Simulation summary

Compound  Space group  Method  Result
CaSn₂Se₃  #71  r2SCAN + spin-orbit coupling  spin splitting of the valence band 0.00 meV; VB spin-splitting coefficient α 0.00 eV Å; spin-splitting energy ΔE (CB) 0.00 meV; spin-splitting parameter α of the conduction band 0.00 eV Å
LiPbInCl6  P-31c  r2SCAN+rVV10  formation energy -1.6 eV/atom
Zr5Al  Cmmm  DFT (r2SCAN)  Zr 4d orbital occupancy per atom 3.1; barycentre of the filled part of the Zr 4d band referenced to the Fermi energy -1.44 eV; Al 3p orbital occupancy per atom 2.5; barycentre of the filled part of the Al 3p band referenced to the Fermi energy -2.18 eV
Sr₃Mg₄Ga₄  #71  DFT (r2SCAN)  formation energy -0.3 eV/atom
pentascandium octachloride  #12  r2SCAN+rVV10  modulus of rigidity (G) 18.4 GPa; Young's modulus E 45.4 GPa; Poisson's coefficient ν 0.23; density 2.78 g/cc; bulk modulus 26.7 GPa; universal anisotropic index 1.1
Mg₈Pt  #139  DFT (r2SCAN)  ρλ figure of merit along the worst transport axis 15.1 ×10⁻¹⁶ Ω m²
HfTi₂SnC  #123  DFT (r2SCAN)  Hf 5d orbital occupancy per atom 3.2; barycentre of the filled part of the Hf 5d band referenced to the Fermi energy -2.97 eV; Ti 3d orbital occupancy per atom 2.9; barycentre of the filled part of the Ti 3d band referenced to the Fermi energy -2.18 eV; Sn 5s orbital occupancy per atom 1.3; barycentre of the filled part of the Sn 5s band referenced to the Fermi energy -8.74 eV
Pt₂Cu₅Zn  #55  DFT (r2SCAN)  NN Cu–Cu separation 2.59 Å; dNN(Pt–Zn) 2.59 Å